## Ba2O6SnTi (space group P4/mmm), under biaxial strain of -1% in the (001) plane
DFT-PBEsol results
volume per atom: 13.2 A^3/atom

## CuInNi2 (space group Amm2)
PET-OMat-S (machine-learned potential) results
volume per atom: 13.3 A^3/atom

## Al3As4In4P3 (space group R3m)
PET-OMat-S (machine-learned potential) results
volume per atom: 25.6 A^3/atom

## AlAs2Ga2N (space group Imm2)
PET-OMat-S (machine-learned potential) results
volume per atom: 18.7 A^3/atom